Calculations on a carbon atom occupying an oxygen lattice site next to a carbon atom occupying an oxygen lattice site in quartz (silica) (No. 154) (charge 0) with r²SCAN yield a Si Bader charge (one atom, 5.9 Å from the defect center) of 3.23 e.
With r²SCAN+rVV10, we obtain for an N atom (in C4H12N, which has no bond to the surface; bonded to 3 H and C; donating 2 H bonds to O) of reacted BuNH2 (turned into C4H12N (with H from the slab, with no bond to the surface)) on hydroxylated anatase TiO2(001), with 4.7 terminal OH per nm² (coverage 0.78 per nm²) (remark: the real surface's full reconstruction is left out; other products may be lower) a shortest N–H bond length of 1.02 Å, a d_max(N–H) of 1.07 Å, an internuclear distance of the nitrogen-carbon bond of 1.49 Å, a shortest donated H···O hydrogen-bond length of 1.61 Å and a height above the topmost non-hydrogen atom of the adsorbate-free surface of 1.7 Å.
With LAK, we obtain for LaPt₄Ge₁₂ (No. 204) (r2SCAN structure) a ballistic-limit conductance per cross-sectional area, current crossing the (001) plane of 0.420 ×10¹⁵ S/m², a ballistic-limit conductance per cross-sectional area, current crossing the (110) plane of 0.439 ×10¹⁵ S/m² and a ballistic-limit conductance per cross-sectional area, current crossing the (111) plane of 0.441 ×10¹⁵ S/m².
Calculations on interstitial O in wurtzite AlN (P63mc) with DD-RSH-CAM (remark: a lower state may be missing; a charge may not be stable; this method missed its lab check) yield an ε(2+/+) − Ev of 0.25 eV and an Ec − ε(2+/+) of 6.14 eV.
With HSE06 on r²SCAN geometries, we obtain for an In atom (bonded to 4 O and 1 H; to 5 O without the defect; 1.97 Å from the defect) at an O vacancy holding two H (charge +2; as one H on metal and a hydroxyl; the missing O was bonded to 2 In and 1 Zn; nearest metals In at 2.0 Å, In at 2.3 Å, Zn at 2.7 Å, Ga at 3.4 Å and Ga at 3.6 Å) in glassy InGaZnO₄ (remark: such values missed their lab check, which had only other elements; a learned potential made the glass; the structure isn't a minimum in HSE06) an indium-115 quadrupolar coupling C_Q of -238 MHz.
With r²SCAN+rVV10, we obtain for a vacuum-separated ZrO₂ (100) slab containing 6 cation planes and constructed from the non-centrosymmetric orthorhombic structure (space group Pca2_1) (polar axis c, 1×2 cell, bare, doped with 1 Sr for Zr and 1 O vacancy per 51 Å² cell, dopants in the middle layers) (remark: not checked against measurements; the doped film is only metastable) an E_sol vs. SrO (rock salt, consumed) and ZrO₂ (monoclinic, released) of 1.330 eV per Sr and a vacuum-level step change abs(ΔE_vac(doped) − ΔE_vac(undoped)) of 0.50 eV.
Calculations on an isolated pair of neutral In and La atoms (lowest electronic state found, relative to the separate atoms) with scalar-relativistic ωB97M-V (remark: not checked against measurements) yield an interaction potential at an internuclear distance of 0.8 Å of 745.4 eV, an interaction potential at an internuclear distance of 0.9 Å of 469.5 eV, an interaction potential at an internuclear distance of 1 Å of 297.6 eV, an interaction potential at an internuclear distance of 1.1 Å of 193.0 eV, an interaction potential at an internuclear distance of 1.2 Å of 129.0 eV and an interaction potential at an internuclear distance of 1.3 Å of 88.46 eV.
With DD-r²SCAN + one-dimensional multiphonon theory with HSE06 coupling, we obtain for a scandium atom occupying a hafnium lattice site next to a hydrogen interstitial defect in monoclinic hafnia (No. 14) (net spin 1 μB at charge -1 and 0 μB at charge -2) (remark: one charge is never the lowest (negative U); the pair isn't bound at some charges; one vibration describes it poorly; the carrier changes its orbital on the way; the host also self-traps holes; other routes probably dominate; such values missed their lab check badly, and real capture can be far faster) a direct non-radiative multiphonon capture cross-section for holes at 300 K, defect initially in charge state -2 of 1.8e-21 cm².
Calculations on NO adsorbed on the Rh (111) facet with rev-vdW-DF2 (remark: this method missed its lab check) yield a ΔE_ads (negative for stable adsorption) of -2.68 eV and a formation energy relative to NH₃(g), H₂O(g) and H₂(g) of 1.53 eV.
With RPBE//rev-vdW-DF2, we obtain for scission of SiF₃N(CH₃)₂* into SiF₂N(CH₃)₂* and F* on the (011) face of PtSi terminated by Si (axes b < a < c) an apparent activation energy relative to the gas-phase reactant of 0.84 eV.
With r²SCAN-D4//ωB97X-D3(BJ), we obtain for the vapor-phase oxidative addition of HCl at the metal center of Ru(dmbd)(CO)₂ leading to RuH(dmbd)Cl(CO)₂ (dmbd: 2,3-dimethylbutadiene) (remark: the same calculation in ωB97M-V missed its lab check on transition metals' reaction enthalpies; a species has a lower, rearranged form; the path may end in a higher isomer of the product) a ΔHr(T = 298 K) of -102.3 kJ mol⁻¹.
With HSE06-D3(BJ)//r²SCAN+rVV10 with a CCSD(T) cluster correction, we obtain for the etch step (*Si)(*SiH)SiF2 + HCl(g) → (*SiH)SiClF2 + *SiH (HCl breaking the Si-Si back bond; once the site has reacted with 1 HF) on Si(110) surface with each topmost Si atom bonded to one H atom (1.25 nm² cell) (remark: r2SCAN+rVV10 missed its lab check on barriers) a barrier height ΔE‡ above the adsorbed pre-reaction complex of 2.18 eV, a transition-state energy minus the sum of the isolated reactant energies of 1.97 eV and a reverse activation barrier of 3.49 eV.
With HSE06 + Boltzmann transport with a constant mean free path, we obtain for Cu₃AsS₄ (No. 215) (r2SCAN structure) (remark: the same calculation in r2SCAN missed its lab check; the mean Hall coefficient's sign depends on the scattering that is assumed) a low-field ordinary Hall constant at 295 K (positive if hole-like) of 40.0 ×10⁻¹⁰ m³/C.
Calculations on B2 YCd (Pm-3m) (r2SCAN structure) with LAK yield an average Fermi velocity of 5.21 ×10⁵ m/s.
Calculations on atomic H adsorbed on fluorinated MgO(111), with 13.1 bridging F per nm² (coverage 1.09 per nm²) with rev-vdW-DF2//r²SCAN+rVV10 (remark: not checked against measurements) yield a binding energy to the surface (negative if bound) of -0.05 eV and an adsorption energy E_ads, with ½ E(H₂) as the adsorbate reference of 2.38 eV.
With PW6B95-D3(BJ)//ωB97X-D3(BJ), we obtain for the gas-phase abstraction Ru(EtCp)(dmpd) + CH3 → Ru(cyclo[C(CH2CH2)CHCHCHCH])(dmpd) + CH4 (dmpd: 2,4-dimethylpentadienyl) (remark: the same calculation in ωB97M-V missed its lab check on activation energies) a ΔH‡ (298 K, doublet path, vs. separated reactants) of 42.7 kJ mol⁻¹.
With PBEsol ΔSCF on r²SCAN+rVV10 geometries, we obtain for a surface Si atom (bonded to 4 Ni and Si, and to Si of the adsorbate; 0.2 Å above the adsorbate-free surface's top heavy atom) beside reacted SiMe3F (split into C3H9Si (on Si) and F (on Si)) on clean NiSi(010) (Pnma setting, b the shortest axis) (coverage 0.89 per nm²) (remark: its lab check passed, but had no case like this; the thin slab distorts; the surface is metastable, as it has a lower form; other products may be lower) a Si 2p3/2 core-level binding energy relative to EF (calibrated against one experimental peak) of 99.14 eV and a Si 2p3/2 core-level shift with respect to the substrate line of -0.62 eV.
With r²SCAN, we obtain for a free-standing 0.38 nm thick (110) film of CoSi2 (Fm-3m) (2 atomic layers, 300 K, current along [001]) (remark: not checked against measurements) a ballistic conductance per unit width at E − EF = -0.2 eV of 3.58 G₀/nm, a ballistic conductance per unit width at E − EF = -0.1 eV of 3.37 G₀/nm, a ballistic conductance per unit width at E − EF = +0.1 eV of 2.72 G₀/nm and a ballistic conductance per unit width at E − EF = +0.2 eV of 2.55 G₀/nm.
Calculations on the W-doped (213̄1) twin boundary in hcp Ru (substituting for Ru, 3.21 solute atoms per nm²) with r²SCAN + Landauer transport (remark: this method missed its lab check on pure metals' clean boundaries; may not be converged) yield a ΔγGB (specific resistance change from the clean GB) of 0.079 fΩ m², a resistance–area product (RA) of 0.847 fΩ m², a mean electron reflection probability of 56.2 % and an areal Landauer conductance of 0.6636 ×10¹⁵ S/m².
With RPBE, we obtain for W on Ti's site in rock-salt TiC (Fm-3m) (remark: not checked against measurements) a trace of the relaxation volume tensor of -0.3 Å^3, a formation energy sensitivity to equibiaxial tensile strain in the (001) plane, ∂E_form/∂ε of 6 meV/% and a strain derivative of the defect formation energy under uniaxial tension along [100] of 2 meV/%.
With r²SCAN-D4//ωB97X-D3(BJ), we obtain for the ionizing electron–AlH(PH₃) collision producing AlH + PH₃⁺ + 2e in the gas phase (remark: not checked against measurements) a thermodynamic threshold energy at 0 K of 10.05 eV.
Calculations on the 180° domain wall on (10-10) in wurtzite Ga0.917Y0.083N (the zigzag inversion boundary IDB*, one random arrangement of 216 sites) with r²SCAN+rVV10 yield a d_mean(Ga) inside a domain of 1.954 Å, a d_mean(Y) inside a domain of 2.195 Å, a lav(Ga), domain wall of 1.949 Å and a lav(Y), domain wall of 2.205 Å.
Calculations on Zn on Y's site in cubic Y2O3 (Ia-3) (on the 24d site with 6 O neighbours at a mean 2.28 Å) with HSE (remark: the host's gap may be too narrow; not checked against measurements) yield an ε(2+/+) − Ev of 0.90 eV, an Ec − ε(2+/+) of 4.75 eV, an ε(+/−) − Ev of 1.18 eV and an Ec − ε(+/−) of 4.47 eV.
With r²SCAN+rVV10, we obtain for perovskite-phase BaTiO₃ ((001) film clamped to the lattice of SrRuO3, space group P4mm, pseudocubic axes a ≤ b) (remark: this method missed its lab check; the cell is polar, so this may be a frozen ferroelectric's response; r2SCAN+rVV10 missed a lab check of how strain shifts anatase's soft mode) a wavenumber of the soft transverse optical phonon polarised along a of 127 1/cm, a b-axis soft-mode frequency of 127 1/cm, an ω_soft (E ∥ c) of 175 1/cm, a relative contribution of the soft mode to the lattice dielectric constant along a of 0.97, a proportion of the ionic dielectric response along b arising from the soft phonon of 0.97 and a soft-mode share of the c-axis lattice permittivity of 0.43.